First-principles data

formula; symmetry; case; method; remark; result
Mg2TeS; Pm, No. 6; -; r²SCAN+D3(BJ); doubtful: it includes the strain energy of another functional's geometry; formation energy per atom -1.33 eV atom⁻¹
MgTeO4; I-4; on the lattice of MgSeO4; HSE06; -; theoretical direct gap Eg,dir 5.192 eV
ScZrIn6; P4/mmm; -; LDA; -; DOS within ~0.2 eV of EF 0.377 states/eV per atom
InAl2N3; P3m1, No. 156; +3% uniaxial strain along [0001]; r2SCAN; -; "strain-induced change in total energy 12.12 meV per atom; uniaxial tensile stress (negative in compression) 10.93 GPa"
YGa2AlAs4; I-42m, No. 121; -; PET-OMAD-S (machine-learned potential); -; lowest zone-center optical phonon frequency (negative if imaginary) 51.91 cm⁻¹
TiCu3Ga4; P4/mmm, No. 123; -; MS-PBEl; -; V/N 13.9 A^3/atom
CrBiO4; C2/c, No. 15; -; r2SCAN; -; mean bond length between the Cr site and its 8 nearest neighbours 2.370 Å
Cs2H2S; I4/mmm; -; PBEsol; -; "c33 28.51 GPa; c44 5.26 GPa; ν_VRH 0.302; speed of sound (longitudinal, polycrystalline) 2.631 km/s; polycrystalline shear wave velocity 1.401 km/s; Debye temperature from elastic constants 158.2 K"
Mg2LaPtGa; I4mm, No. 107; -; PBEsol; -; V/N 21.6 A^3/atom
InHgBi2Sb2; Pm, No. 6; -; PET-OMat-S (machine-learned potential); -; "VRH shear modulus G 8.84 GPa; E_Hill 23.76 GPa; ν_VRH 0.344; speed of sound (longitudinal, polycrystalline) 2.114 km/s; polycrystalline shear wave velocity 1.031 km/s; Debye temperature from elastic constants 108.0 K"
Ca2RhCuGa; Imm2, No. 44; at 2 GPa; r2SCAN; -; DOS within ~0.2 eV of EF 0.476 states/eV per atom
H4MgCdO4; P1, No. 1; -; r2SCAN; doubtful; harmonic mean of the directional hole effective masses 1.263 m_0
Ti6TeSe3; Amm2, No. 38; -; rMS-RPBEl; doubtful: it includes the strain energy of another functional's geometry; formation energy per atom -0.81 eV atom⁻¹
TaWMo2S8; P3m1, No. 156; -; r²SCAN+rVV10; doubtful: it includes the strain energy of another functional's geometry; formation energy per atom -1.08 eV atom⁻¹
YSc3In2N6; P3m1, No. 156; +3% biaxial strain in the (10-10) plane; PBEsol; without LO-TO splitting; highest Γ-point phonon frequency 590 cm⁻¹
tantalum arsenide; I41md, No. 109; at 12 GPa; PBEsol; -; compression modulus 242 GPa
LaAuSe2; Pnnm, No. 58; -4.5% biaxial strain in the (010) plane, other dimensions held; r2SCAN; -; "strain-induced change in total energy 35.90 meV per atom; mean in-plane stress (negative in compression) -4.902 GPa"
InGaAl2SbAs3; Cm; -; HSE06; -; theoretical band gap 0.84 eV
Hf2ZrN; Cmmm, No. 65; -; PBEsol; -; "DOS within ~0.2 eV of EF 0.445 states/eV per atom; Fermi-surface average of vF 3.926 10⁵ m/s; VRH shear modulus G 72.38 GPa; E_Hill 186.2 GPa; intraband plasma frequency ωp (isotropic average) 3.673 eV; bulk resistivity × MFP, directional mean 18.27 10⁻¹⁶ Ω m²"
SiRu2O6; P-31m, No. 162; -; HSEsol; -; magnetic moment per atom 0.24 Bohr magnetons per atom
ScGa3Al2; P-3m1, No. 164; -; MACE-MPA-0 (machine-learned potential); doubtful: it relaxed to a cell whose proportions differ from the given one's by over 8%; V/N 17.6 A^3/atom
Rh2PdAuNi4Ge4; I4mm, No. 107; +1.6% biaxial strain in the (001) plane; PBEsol; -; lowest zone-center optical phonon frequency (negative if imaginary) 64.43 cm⁻¹
YTlS2; C2/m; -; PBEsol; -; theoretical band gap 1.35 eV
Ba2MgCaSe4; P2/m, No. 10; -; PBEsol; -; "harmonic mean of the directional hole effective masses 0.378 m_0; VRH shear modulus G 24.66 GPa; E_Hill 62.99 GPa; ν_VRH 0.277; speed of sound (longitudinal, polycrystalline) 4.098 km/s"